Q: What does MACE-MPA-0 (machine-learned potential) give for Al4CuAg (space group P4/mmm)?
A: The lowest zone-centre optic mode frequency (negative when imaginary) is 74.21 1/cm.

Q: What does PET-OMat-S+D3(BJ) (machine-learned potential) give for ZnKP (space group P6_3/mmc)?
A: The lowest zone-centre optic mode frequency (negative when imaginary) is 61.93 1/cm.

Task: estimate the BLYP result for Nb2MgBa3O9 (space group P-3m1).
Answer: lowest zone-centre optic mode frequency (negative when imaginary) 91.48 1/cm

Q: What does GGA-PBEsol give for LaTaO4 (space group P-4m2)?
A: The lowest zone-centre optic mode frequency (negative when imaginary) is -203.8 1/cm.

Q: What does PET-OMat-S (machine-learned potential) give for Zn5MgSe3Te3 (space group P3m1)?
A: The lowest zone-centre optic mode frequency (negative when imaginary) is 23.70 1/cm.

Q: What does MACE-MPA-0 (machine-learned potential) give for Ti2Co (space group Fm-3m)?
A: The lowest zone-centre optic mode frequency (negative when imaginary) is 200.8 1/cm.

Task: estimate the MACE-MPA-0 (machine-learned potential) result for CoIrRuNb (space group Pmmm).
Answer: lowest zone-centre optic mode frequency (negative when imaginary) 108.2 1/cm

Q: What does SevenNet-l3i5+D3(BJ) (machine-learned potential) give for ordered HfS1.75Se0.25 (space group P3m1)?
A: The lowest zone-centre optic mode frequency (negative when imaginary) is 17.07 1/cm.

Q: What does r²SCAN give for Tc2ThSi2 (space group I4/mmm) (biaxial ε∥ = -0.8%, (001) plane)?
A: The lowest zone-centre optic mode frequency (negative when imaginary) is 79.55 1/cm.

Q: What does PET-OMAD-S (machine-learned potential) give for TiNb7N8 (space group Pmmm)?
A: The lowest zone-centre optic mode frequency (negative when imaginary) is -272.5 1/cm.

Q: What does DFT-LDA give for PtS2 (space group P-3m1) (-1.6% axial strain in the [1-100] direction)?
A: The lowest zone-centre optic mode frequency (negative when imaginary) is 295.5 1/cm.

Q: What does PET-MAD-S 1.6 (machine-learned potential) give for NbWSi4 (space group C2/m)?
A: The lowest zone-centre optic mode frequency (negative when imaginary) is 179.6 1/cm.

Q: What does DFT-LDA give for NbYO4 (space group P-4m2)?
A: The lowest zone-centre optic mode frequency (negative when imaginary) is -194.3 1/cm.

Task: estimate the GGA-PBE result for wurtzite AlAs (uniaxial [1-100] strain of +1.5%, laterally clamped).
Answer: lowest zone-centre optic mode frequency (negative when imaginary) 71.07 1/cm

Task: estimate the GGA-PBEsol result for PdNi2 (space group Immm).
Answer: lowest zone-centre optic mode frequency (negative when imaginary) 156.5 1/cm

Task: estimate the GFN1-xTB (tight binding) result for ordered In0.5Ga0.5N (space group P3m1) (biaxial ε∥ = +0.5%, (10-10) plane).
Answer: lowest zone-centre optic mode frequency (negative when imaginary) 79.15 1/cm

Q: What does MACE-MPA-0 (machine-learned potential) give for AlSc2Y3N6 (space group Cm)?
A: The lowest zone-centre optic mode frequency (negative when imaginary) is 58.84 1/cm.

Q: What does GGA-PBEsol give for NbVK2O6 (space group Fm-3m)?
A: The lowest zone-centre optic mode frequency (negative when imaginary) is -353.6 1/cm.

Q: What does GGA-PBE give for ordered CoGa0.5Al0.5 (space group P4/mmm) (biaxial ε∥ = +0.8%, (100) plane)?
A: The lowest zone-centre optic mode frequency (negative when imaginary) is 180.5 1/cm.

Q: What does GGA-PBEsol give for TiO2-II (space group Pbcn) (-1% uniaxial strain along [001])?
A: The lowest zone-centre optic mode frequency (negative when imaginary) is 147.5 1/cm.

Q: What does r²SCAN give for AgO (space group P42/mmc) (+1.5% biaxial strain in the (001) plane)?
A: The lowest zone-centre optic mode frequency (negative when imaginary) is 118.3 1/cm.

Q: What does PET-OMat-S (machine-learned potential) give for Al3Co (space group P4/mmm) (-1.2% axial strain in the [100] direction)?
A: The lowest zone-centre optic mode frequency (negative when imaginary) is 68.00 1/cm.

Q: What does PET-MAD-S 1.6 (machine-learned potential) give for Ge3Si (space group P3m1)?
A: The lowest zone-centre optic mode frequency (negative when imaginary) is 72.46 1/cm.

Task: estimate the PET-MAD-S 1.6 (machine-learned potential) result for GaZnY6C2 (space group Fm-3m).
Answer: lowest zone-centre optic mode frequency (negative when imaginary) -59.90 1/cm